crystal	case	functional	remark	result
an extra V atom in amorphous ZrB2	relaxed from the largest voids, mean over sites	r2SCAN	this method missed its lab check; a learned potential made the glass; other atoms move most in some hops; single hops understate the barrier to diffusion	barrier of the easiest single hop 1.93 eV; solution energy at the easiest hop's saddle (against bulk V) 2.12 eV
P interstitial in a-ZrB$_{2}$	relaxed from the largest voids, mean over sites	RPBE on r2SCAN geometries	the same calculation in r2SCAN missed its lab check; a learned potential made the glass; other atoms move most in some hops; single hops understate the barrier to diffusion	barrier of the easiest single hop 1.26 eV; solution energy at the easiest hop's saddle (against bulk P) 1.35 eV
Ga interstitial in a-Ti$_{38}$B$_{25}$N$_{37}$	relaxed from the largest voids, mean over sites	r2SCAN	this method missed its lab check; a learned potential made the glass; some hops end in hardly any well; single hops understate the barrier to diffusion	barrier of the easiest single hop 1.09 eV; solution energy at the easiest hop's saddle (against bulk Ga) 2.25 eV
Re interstitial in a-W$_{64}$B$_{20}$N$_{16}$	relaxed from the largest voids, mean over sites	r2SCAN	this method missed its lab check; a learned potential made the glass; other atoms move most in some hops; single hops understate the barrier to diffusion	barrier of the easiest single hop 2.18 eV; solution energy at the easiest hop's saddle (against bulk Re) 2.96 eV
In interstitial in a-Ta$_{4}$N$_{5}$	relaxed from the largest voids, mean over sites	r2SCAN	this method missed its lab check; a learned potential made the glass; other atoms move most in some hops; single hops understate the barrier to diffusion	barrier of the easiest single hop 1.71 eV
La interstitial in a-Ti$_{38}$B$_{25}$N$_{37}$	relaxed from the largest voids, mean over sites	r2SCAN	this method missed its lab check; a learned potential made the glass; other atoms move most in some hops; single hops understate the barrier to diffusion	barrier of the easiest single hop 2.15 eV; solution energy at the easiest hop's saddle (against bulk La) 2.02 eV
P interstitial in a-Ta$_{75}$Si$_{25}$	relaxed from the largest voids, mean over sites	PBEsol on r2SCAN geometries	the same calculation in r2SCAN missed its lab check; a learned potential made the glass; a lower path may be missing; other atoms move most in some hops; single hops understate the barrier to diffusion	barrier of the easiest single hop 1.39 eV; solution energy at the easiest hop's saddle (against bulk P) 0.10 eV
an extra P atom in amorphous TaC	relaxed from the largest voids, mean over sites	PBEsol on r2SCAN geometries	the same calculation in r2SCAN missed its lab check; a learned potential made the glass; the glass settled further at some sites; single hops understate the barrier to diffusion	barrier of the easiest single hop 1.51 eV; solution energy at the easiest hop's saddle (against bulk P) 1.16 eV
W interstitial in a-W$_{64}$B$_{20}$N$_{16}$	relaxed from the largest voids, mean over sites	PBEsol on r2SCAN geometries	the same calculation in r2SCAN missed its lab check; a learned potential made the glass; other atoms move most in some hops; single hops understate the barrier to diffusion	barrier of the easiest single hop 2.47 eV; solution energy at the easiest hop's saddle (against bulk W) 2.94 eV
Sn interstitial in a-Ti$_{38}$B$_{25}$N$_{37}$	relaxed from the largest voids, mean over sites	r2SCAN	this method missed its lab check; a learned potential made the glass; other atoms move most in some hops; a lower path may be missing; single hops understate the barrier to diffusion	barrier of the easiest single hop 2.22 eV; solution energy at the easiest hop's saddle (against bulk Sn) 4.16 eV
Zr interstitial in a-Ti$_{47}$N$_{33}$O$_{20}$	relaxed from the largest voids, mean over sites	r2SCAN	this method missed its lab check; a learned potential made the glass; single hops understate the barrier to diffusion	barrier of the easiest single hop 1.83 eV; solution energy at the easiest hop's saddle (against bulk Zr) 0.79 eV
Li interstitial in a-Ru$_{46}$W$_{28}$N$_{26}$	relaxed from the largest voids, mean over sites	PBEsol on r2SCAN geometries	the same calculation in r2SCAN missed its lab check; a learned potential made the glass; the glass settled further at some sites; single hops understate the barrier to diffusion	barrier of the easiest single hop 1.23 eV; solution energy at the easiest hop's saddle (against bulk Li) 0.30 eV
an extra Re atom in amorphous Ni55W45	relaxed from the largest voids, mean over sites	RPBE on r2SCAN geometries	the same calculation in r2SCAN missed its lab check; a learned potential made the glass; other atoms move most in some hops; single hops understate the barrier to diffusion	barrier of the easiest single hop 2.39 eV
an extra K atom in amorphous Ni50Ta50	relaxed from the largest voids, mean over sites	PBEsol on r2SCAN geometries	the same calculation in r2SCAN missed its lab check; a learned potential made the glass; single hops understate the barrier to diffusion	barrier of the easiest single hop 1.40 eV
Si interstitial in a-Ru$_{80}$P$_{20}$	relaxed from the largest voids, mean over sites	PBEsol on r2SCAN geometries	the same calculation in r2SCAN missed its lab check; a learned potential made the glass; some hops end in hardly any well; other atoms move most in some hops; single hops understate the barrier to diffusion	barrier of the easiest single hop 0.92 eV
La interstitial in a-Ru$_{46}$W$_{28}$N$_{26}$	relaxed from the largest voids, mean over sites	RPBE on r2SCAN geometries	the same calculation in r2SCAN missed its lab check; a learned potential made the glass; a lower path may be missing; single hops understate the barrier to diffusion	barrier of the easiest single hop 2.96 eV
Hf interstitial in a-Cu$_{50}$Zr$_{50}$	relaxed from the largest voids, mean over sites	RPBE on r2SCAN geometries	the same calculation in r2SCAN missed its lab check; a learned potential made the glass; other atoms move most in some hops; single hops understate the barrier to diffusion	barrier of the easiest single hop 0.96 eV
Mg interstitial in a-Ru$_{70}$Ta$_{30}$	relaxed from the largest voids, mean over sites	RPBE on r2SCAN geometries	the same calculation in r2SCAN missed its lab check; a learned potential made the glass; other atoms move most in some hops; some hops don't start from their lowest state; single hops understate the barrier to diffusion	barrier of the easiest single hop 1.69 eV
Ga interstitial in a-Ru$_{70}$Ta$_{30}$	relaxed from the largest voids, mean over sites	r2SCAN	this method missed its lab check; a learned potential made the glass; other atoms move most in some hops; single hops understate the barrier to diffusion	barrier of the easiest single hop 1.50 eV
Zr interstitial in a-TiSi	relaxed from the largest voids, mean over sites	r2SCAN	this method missed its lab check; a learned potential made the glass; single hops understate the barrier to diffusion	barrier of the easiest single hop 2.54 eV; solution energy at the easiest hop's saddle (against bulk Zr) 2.00 eV
an extra In atom in amorphous Ru50Zr50	relaxed from the largest voids, mean over sites	PBEsol on r2SCAN geometries	the same calculation in r2SCAN missed its lab check; a learned potential made the glass; a lower path may be missing; some hops end in hardly any well; single hops understate the barrier to diffusion	barrier of the easiest single hop 1.75 eV
Ti interstitial in a-Ni$_{50}$Ta$_{50}$	relaxed from the largest voids, mean over sites	PBEsol on r2SCAN geometries	the same calculation in r2SCAN missed its lab check; a learned potential made the glass; single hops understate the barrier to diffusion	barrier of the easiest single hop 1.53 eV
Ge interstitial in a-W$_{2}$C	relaxed from the largest voids, mean over sites	PBEsol on r2SCAN geometries	the same calculation in r2SCAN missed its lab check; a learned potential made the glass; single hops understate the barrier to diffusion	barrier of the easiest single hop 2.37 eV
an extra Nb atom in amorphous Cu50Ta50	relaxed from the largest voids, mean over sites	r2SCAN	this method missed its lab check; a learned potential made the glass; some hops end in hardly any well; single hops understate the barrier to diffusion	barrier of the easiest single hop 1.44 eV